DFT results

Formula & Case & Theory & Remark & Saddle-point energy with respect to the gaseous reactant [eV] \\
\hline
reaction AlCl3* → AlCl2* + Cl* on Al-terminated RuAl(100) precovered with 2.5 Me-amd per nm² & 1.61 nm² cell, Me-amd: N,N'-dimethylacetamidinate & RPBE//rev-vdW-DF2 & the barrier may be too high, as the path starts above the reactants' lowest state; the saddle has no imaginary mode on a rigid slab & 0.12 \\
reaction ScCp2Cl* → Sc(cyclo[CCHCHCHCH])CpCl* + H* on Al/Sc-terminated Al3Sc(111) precovered with 2.5 (Cp) per nm² & lateral cell area: 2.03 nm² & rev-vdW-DF2 & this method missed its lab check on clean surfaces' barriers; the surface itself rearranges; any barrier to entering the layer is left out & 0.20 \\
the reaction CH3OH* → CH2OH* + H* on Ru(10-15) precovered with 2.4 Me-amd per nm² & 1.69 nm² cell, Me-amd: N,N'-dimethylacetamidinate & optB88-vdW//rev-vdW-DF2 & the same calculation in rev-vdW-DF2 missed its lab check on clean surfaces' barriers; any barrier to entering the layer is left out & -0.03 \\
reaction MoH2Cp2* → MoHCp2* + H* on Mo(321) precovered with 1.8 (Cp) per nm² & lateral cell area: 1.67 nm² & r²SCAN+rVV10//rev-vdW-DF2 & the same calculation in rev-vdW-DF2 missed its lab check on clean surfaces' barriers; any barrier to entering the layer is left out & -3.79 \\